DFT results

DFT-r2SCAN gives monoclinic CaAu$_{3}$Sn$_{2}$ (space group No. 12) a states at Fermi level with spin-orbit coupling of 0.31 per eV per atom.
r2SCAN+rVV10 gives rhombohedral RhTh$_{2}$Br$_{2}$ (space group No. 166) a states at Fermi level with spin-orbit coupling of 0.63 per eV per atom.
DFT-r2SCAN gives tetragonal K$_{2}$PaTeO$_{6}$ (space group No. 99) a states at Fermi level with spin-orbit coupling of 0.15 per eV per atom.
DFT-r2SCAN predicts that monoclinic CuTa$_{2}$Te$_{4}$ (space group No. 6) has a states at Fermi level with spin-orbit coupling of 0.40 per eV per atom.
DFT-r2SCAN predicts that trigonal Ca$_{2}$Pt$_{12}$Ge$_{7}$ (space group No. 147) has a states at Fermi level with spin-orbit coupling of 0.37 per eV per atom.
DFT-r2SCAN gives trigonal Rh$_{3}$Cu$_{2}$Sb (space group No. 164) a states at Fermi level with spin-orbit coupling of 0.67 per eV per atom.
DFT-r2SCAN gives Ni4CuSn (space group C2/m) a states at Fermi level with spin-orbit coupling of 0.71 per eV per atom.
DFT-r2SCAN gives YCuPb (space group P63mc) a states at Fermi level with spin-orbit coupling of 0.12 per eV per atom.